Computed values

HfSiO4 (I41/amd), vacancy of O next to a vacancy of O, charge -3, spin 1/2, about C1 symmetry, nucleus: Si with 3 O at 1.71 to 1.75 Å, 2.66 Å from the atom with the most spin
functional: DFT-HSE06
remark: the isotropic part lacks core polarization
²⁹Si Fermi contact term: 49.1 MHz
silicon-29 dipolar hyperfine coupling constant (A∥ − A_iso)/2: -9.48 MHz

Te-for-Se substitution in a freestanding 2H-phase MoSe2 monolayer
functional: r²SCAN+rVV10
remark: not checked against measurements
formation energy in the 0 charge state from solid Te and solid Se: 0.75 eV

gas-phase electron-impact dissociative ionization e + SiH4 → SiH3⁺ + H + 2e
functional: PBE0-D3(BJ)//ωB97X-D3(BJ)
remark: not checked against measurements
thermochemical threshold at 0 K: 11.93 eV

gaseous IrS3⁻, triplet, anion of: iridium trisulfide
functional: ωB97X-D3(BJ)
net Hirshfeld charge on the Ir atom: 0.01 e
Hirshfeld partial charge on each sulfur atom: -0.34 e
Ir Hirshfeld spin population: 0.80
per-atom S Hirshfeld spin population: 0.40

NbPtGe (Pnma), r2SCAN structure, axes b < a < c
functional: r²SCAN + Boltzmann transport with a constant mean free path
remark: not checked against measurements
transverse orbital magnetoresistance Δρ/ρ at Bλ = 100 T nm (averaged over three axes): 2.7 %
transverse orbital magnetoresistance Δρ/ρ at Bλ = 1000 T nm (averaged over three axes): 76 %
orbital magnetoresistance with field parallel to current (average of three axes, B times mean free path = 100 T nm): 1.8 %
orbital magnetoresistance with field parallel to current (average of three axes, B times mean free path = 1000 T nm): 38 %

gaseous GaCl3(py), name: trichloro(pyridine)gallium
functional: ωB97M-V without VV10//ωB97X-D3(BJ)
permanent dipole moment: 8.83 D

InGaZnO4 in the amorphous phase, Ga atom (with a share of the trapped electrons; neighbours O at 1.87, 1.88 and 1.93 Å; nearest metal In at 2.95 Å; 3.69 Å from the defect) at interstitial H (charge -1; as a hydroxyl; nearest metals Ga at 2.2 Å, Ga at 2.5 Å, Ga at 2.7 Å, Zn at 2.8 Å and In at 3.0 Å)
functional: HSE06 on r²SCAN geometries
remark: such values missed their lab check; a learned potential made the glass; metals trap two of the electrons, and in HSE06 such forms are almost never as stable as charge +1; includes a lasting rearrangement of the glass
nuclear quadrupole coupling constant C_Q of ⁷¹Ga: 14.9 MHz
electric field gradient asymmetry parameter: 0.35

HF* → F* + H* on Al-terminated Al3Ti(110)
functional: rev-vdW-DF2
remark: this method missed its lab check
intrinsic activation energy of the surface step, from the adsorbed reactant: 0.15 eV
apparent activation energy relative to the gas-phase reactant: -0.11 eV

gas-phase dissociative electron attachment e⁻ + InMe2(OH) → InMe2 + OH⁻
functional: B2GP-PLYP-D3(BJ)//ωB97X-D3(BJ)
remark: not checked against measurements
thermochemical threshold at 0 K: 2.23 eV

Cu (Fm-3m, no. 225), compressive loading in the [110] direction, uniaxial stress state
functional: DFT-r2SCAN
lateral strain in the [001] direction at 0.8% axial compression: 0.6 %
lateral strain in the [001] direction at 2% axial compression: 1.6 %
lateral strain in the [001] direction at 4% axial compression: 3.0 %
lateral strain in the [001] direction at 6% axial compression: 4.5 %

(001)-oriented silicon with a chemisorbed hydrogen adlayer (2×1 reconstruction), reaction SiH3CH3(g) + H* → SiH2CH3* + H2(g) (exchange with a surface group; the two bonds swap partners) at a surface Si atom, computational cell spanning 2.36 nm^2
functional: HSE06-D3(BJ)//r²SCAN+rVV10
remark: its k-points omit Γ, so the gap may be too wide
computed thin-slab band gap including surface states before the reaction: 2.41 eV
slab HOMO energy vs. vacuum before reaction: -5.63 eV
lowest unoccupied energy level of the starting slab with respect to vacuum: -3.22 eV
computed thin-slab Eg at the TS including surface states: 2.36 eV
computed post-reaction bandgap of the thin slab with surface states included and any volatile product desorbed: 2.40 eV
vacuum-referenced highest occupied level of the reacted slab once any volatile product has desorbed: -5.56 eV

gas-phase silylation Ru(CH3)Cp(CO)2 + SiH4 → Ru(SiH3)Cp(CO)2 + CH4
functional: transition-state theory with Eckart tunneling on ωB97M-V//ωB97X-D3(BJ)
remark: not checked against measurements; part of the path wasn't followed, so the barrier may be higher
log10 rate constant (cm3 molecule-1 s-1, 100 °C, high-P limit): -35.2
log10 rate constant (cm3 molecule-1 s-1, 200 °C, high-P limit): -30.5
log10 rate constant (cm3 molecule-1 s-1, 300 °C, high-P limit): -27.4
log10 rate constant (cm3 molecule-1 s-1, 400 °C, high-P limit): -25.1